Computed values

Compound & Case & Theory & Remark & ¹⁷O NMR quadrupolar coupling parameter C_Q [MHz] & EFG asymmetry parameter η \\
\hline
amorphous InGaZnO4 of low density (4.75 g/cm³) & O atom (bonded to 1 In, 1 Ga and 1 Zn at 1.85 to 2.19 Å), defect-free, quenched sample 1 & r²SCAN & such values missed their lab check; a learned potential made the glass & 4.64 & 0.31 \\